DFT results

Ca2MnRh3 [R-3m]
functional: SevenNet-0 (machine-learned potential)
formation energy: -0.37 eV/atom